{"compound": "Mg₂SrP₂ (112̄0)", "space_group": "P3̄m1", "system": "thickness t = 8.6 Å", "method": "mBEEF", "valence band maximum below the vacuum level [eV]": 4.63}
{"compound": "double perovskite NiMnIn₂O₆ (010)", "system": "thickness t = 10.6 Å", "method": "vdW-DF2", "valence band maximum below the vacuum level [eV]": 6.12}